DFT results

At the HISS+SOC level, M-fergusonite LuNbO$_4$ shows a theoretical minimum direct band gap of 6.209 eV.

According to r2SCAN, the (010) surface plane of TiCo (#62) (10.2 Å thick layer) has a mean nearest-neighbour (NN) spacing of 2.354 Å, a slab thickness between the outermost nuclei of 8.132 Å and a minimum atomic pair distance r$_{min}$ of 2.306 Å.

According to r2SCAN, the (11$\bar{2}$0) surface plane of MgPbS$_2$ (#166) (7.8 Å thick layer) has a specific surface energy of 0.4 J m⁻².

At the SevenNet-l3i5 (machine-learned potential) level, VCr$_2$Mn (#216) shows a lowest optical phonon frequency at Γ (imaginary shown as negative) of 201.0 cm^-1.

According to r2SCAN, Cd substituting for Al in MgPt9Al2 (P4/mmm) (1 in 8) has a DOS near E$_F$ (about ±0.4 eV) of 0.640 states/eV per atom.

At the PET-OMat-S (machine-learned potential) level, neutral interstitial vanadium in Rb$_2$VCl$_5$Br (#107) (vs. pure elements, 36 atoms/cell) shows an E$_f$ of -1.4 eV.

According to PBEsol, NbWAl$_{10}$ (#149) has a DOS near E$_F$ (about ±0.4 eV) of 0.427 states/eV per atom.

At the PBEsol level, a V$_{Zr}$ (q = 0) center in ZrNbB$_2$ (#38) (vs. pure elements, 28 atoms/cell) shows an E$_f$ of 5.4 eV.

At the PBEsol level, a P$_{S}$ center in Y$_5$Se$_5$S$_2$ (#12) (sublattice concentration 1/6) shows an energy of substitution of 1.7 eV.

At the HISS level, a Zn$_{Co}$ center in TlCoF$_6$ (#148) (sublattice concentration 1/4) shows a total magnetization of the cell of 11 μB and a largest local spin magnetic moment μ$_{spin}$ of 3.268 μB.

According to SCAN+rVV10, Mg$_6$ZnHgSe$_6$Te$_2$ (#8) has a ΔE$_f$ of -1.1 eV/atom.

At the PBEsol level, Mo substituting for Cd in cinnabar-type CdTe (P3121) (1 in 12) (remark: doubtful: the moment doesn't fit the electron count, so bands are partly filled on this k-mesh) shows a total magnetization of the cell of 2.11 μB and a largest local spin magnetic moment μ$_{spin}$ of 1.608 μB.

At the HSE06 level, the (100) surface plane of Nb$_2$Ni (#140) (6.2 Å thick layer) (remark: doubtful: it includes the strain energy of another functional's geometry) shows a specific surface energy of 2.7 J m⁻².

According to PET-OMat-S (machine-learned potential), In2AuCoSb2 (R-3m) (remark: without LO-TO splitting) has a highest Γ-point phonon frequency of 203 cm^-1.

At the MS0 level, a (010)-oriented film of WPt$_2$ (film thickness ~8 Å) shows a DOS near E$_F$ (about ±0.2 eV) of 0.862 states/eV per atom.

According to r2SCAN, Cu substituting for Zn in Hg3ZnS2Se2 (Cmm2) (1 in 4) has a cell parameter a of 8.300 Å, a lattice parameter b of 8.386 Å, a c lattice constant of 5.902 Å, an average distance from the dopant site to its 4 nearest neighbors of 2.343 Å and a relative change in volume per atom of -0.879 %.